Pd on Ga's site in zinc-blende GaAs (F-43m) was studied in DD-RSH-CAM (remark: spin-orbit coupling matters here, and is left out; a charge may not be stable; less sure for a partly filled d or f shell; a lower state may be missing), where its donor level (+1/0) above Ev equals 0.28 eV, its donor level (+1/0) below Ec equals 1.29 eV, its acceptor level (0/-1) above Ev equals 0.64 eV, its acceptor level (0/-1) below Ec equals 0.93 eV, its double acceptor level (-1/-2) above Ev equals 1.17 eV and its double acceptor level (-1/-2) below Ec equals 0.40 eV.
the initially bare anatase TiO₂(101) surface at an adsorbed HF coverage of 1.7 nm⁻² (surface area of 1.16 nm² per cell) was studied in r2SCAN+rVV10 (remark: from a provisional projection), where its baseline mean ICOHP per surviving Ti–O back bond, prior to modification, surface Ti that goes on to bond 1 added F equals -4.78 eV and its final-state average ICOHP of the unbroken back bonds to O of surface Ti atoms having 1 added F neighbours equals -3.87 eV.
Within HSE06 on r2SCAN geometries, an O atom (bonded to 2 In and 1 Ga; 3.01 Å from the defect) at an O vacancy holding two H (charge 0; as two H on metals; the missing O was bonded to 1 In, 1 Ga and 1 Zn; nearest metals Zn at 1.9 Å, Ga at 1.9 Å, In at 2.3 Å, Zn at 3.4 Å and Zn at 3.5 Å) in In-Ga-Zn oxide (amorphous, 5:1:6 metal atomic ratio) (remark: such values missed their lab check; a learned potential made the glass) is found to have an oxygen-17 quadrupolar coupling C_Q of -4.56 MHz.
An H atom (neighbours Zn at 1.69 Å (which has 3 O), Zn at 1.70 Å (3 O); nearest O at 2.54 and 2.56 Å) at interstitial H (charge -1; as H on metal; nearest metals Zn at 1.7 Å, Zn at 1.7 Å, Ga at 2.6 Å, Zn at 2.7 Å and Ga at 3.0 Å) in In-Ga-Zn oxide (amorphous, 1:3:6 metal atomic ratio) was studied in DFT (r2SCAN) (remark: such values missed their lab check, which had only other elements; a learned potential made the glass; usually not the lowest form at this charge), where its electric quadrupole coupling constant C_Q of the ²H nucleus equals 0.052 MHz and its quadrupolar asymmetry equals 0.50.
Within LAK on r2SCAN geometries, an In atom (bonded to 5 O; to 6 O without the defect; 2.06 Å from the defect) at an O vacancy (charge +2; the missing O was bonded to 1 In and 2 Ga; nearest metals In at 2.1 Å, Ga at 2.2 Å, Ga at 2.3 Å, Ga at 2.7 Å and Ga at 3.2 Å) in amorphous In-Ga oxide (In:Ga = 1:1) (remark: such values missed their lab check, which had only other elements; a learned potential made the glass; includes a lasting rearrangement of the glass) is found to have a quadrupole coupling constant C_Q of ¹¹⁵In of 313 MHz.
Within B2GP-PLYP-D3(BJ)//ωB97X-D3(BJ), gaseous Sn(O)H (name: hydridooxotin) (remark: not checked against measurements) is found to have an ionisation energy (vertical) of 9.52 eV, an adiabatic IP (cation undergoes rearrangement) of 4.53 eV, an E(neutral) − E(anion) with both at the neutral equilibrium geometry of 2.45 eV, an AEA of 2.53 eV and a vertical detachment energy of the anion of 2.66 eV.
Within DFT (r2SCAN), an O atom (bonded to 2 In and 1 Ga; 3.59 Å from the defect) at interstitial H (charge -1; as H on metal; nearest metals In at 1.8 Å, In at 2.0 Å, Ga at 2.8 Å, In at 3.0 Å and In at 3.6 Å) in a-InGaO (In:Ga = 1:2) (remark: not checked against measurements; a learned potential made the glass; usually not the lowest form at this charge; includes a lasting rearrangement of the glass; without the cell's charged background, about 0.2 eV higher per unit of positive charge; with the core hole its sign may differ) is found to have an initial-state O 1s core-level binding energy shift relative to the O average in the defect-free film of -0.46 eV and an initial-state contribution to the O 1s binding energy shift, referenced to the same atom with no defect present of -0.08 eV.
Within r2SCAN+rVV10, a C atom (bonded to 2 O, and to O of the surface) of intact adsorbed CO2 on bare, unpassivated amorphous InGaZnO₄ (coverage 0.86 × 10¹⁴ cm⁻²) (remark: one small patch, and a learned potential made the glass; a bond of the surface opens) is found to have a shortest C–O bond length of 1.26 Å, a longest C–O bond length of 1.31 Å, an adsorbate–substrate bond distance d(C–O) of 1.30 Å and a Δz above the uppermost heavy atom of the adsorbate-free surface of 0.1 Å.
Within LAK with a full core hole on r2SCAN geometries, an O atom (neighbours Ga at 1.94 Å (which has 4 O), Ga at 1.98 Å (3 O), In at 2.23 Å (6 O), In at 2.41 Å (5 O); 1.71 Å from the defect) at an O vacancy (charge 0; the missing O was bonded to 1 In and 2 Ga; nearest metals Ga at 1.4 Å, In at 1.9 Å, Ga at 2.0 Å, In at 3.5 Å and In at 3.6 Å) in In-Ga-Zn oxide (amorphous, 4:1:1 metal atomic ratio) (broadened by 1 eV, energy scale aligned to the experimental peak of ZnO) (remark: such values missed their lab check; a learned potential made the glass) is found to have a leading-edge position of the O K-edge XAS at σ_abs = 0.25 Mb of 531.91 eV, a spectral centroid Ec of the oxygen K-edge absorption in the range 528 to 548 eV of 538.07 eV, an O K-edge XAS peak position (1st of 2 peaks) of 533.6 eV and an O K-edge NEXAFS peak energy (2nd peak out of 2) of 536.9 eV.
Within HSE06-D3(BJ)//r2SCAN+rVV10, dichlorobis(cyclopentadienyl)hafnium adsorbed on a full inhibitor layer of acetic acid (bound by AcOH + OH* → C2H3O2* + H2O; 6.7 per nm²), less one molecule per cell, on amorphous HfO2 with 6.7 OH per nm² (1.19 nm² cell) (remark: not checked against measurements; a better pose may have been missed; one patch of a glass that a learned potential made) is found to have a non-dissociative adsorption energy (negative if bound) of -0.82 eV.
the gas-phase dissociation MoCpF2⁻ → MoF2 + Cp⁻ was studied in ωB97M-V//ωB97X-D3(BJ) (remark: not checked against measurements), where its energy of dissociation at 0 K equals 3.12 eV.
Within ωB97M-V//ωB97X-D3(BJ), the gas-phase dissociative electron attachment e⁻ + GaCl(NMe2) → Ga(NMe2) + Cl⁻ (remark: not checked against measurements) is found to have a 0 K thermochemical limit for the reaction of -1.16 eV.